DFT-PBEsol predicts that Cu on the Al site (Cu(Al)) in α-Al2O3 [R-3c] (q = -2, Cu displaced from the lattice site after relaxation) has a Cu–O distance for the 3 nearest O atoms among the neighbors of Cu and of its initial site of 1.91 Å, a spring constant for stretching between copper and each of the 3 closest oxygen atoms adjacent to it or to its initial position of 8.2 eV/Å², a distance r(Cu–O) to the 4th–6th closest O (counting the neighbours of Cu and those of its starting position) of 2.54 Å and a stretching constant k(Cu–O) for the 4th–6th nearest O among atoms neighboring Cu or its starting site of 0.5 eV/Å².